First-principles data

Crystal	Space group	Method	ΔH_f [eV per atom]
Tl3TaS4	R3c, no. 161	DFT-PBE	-0.7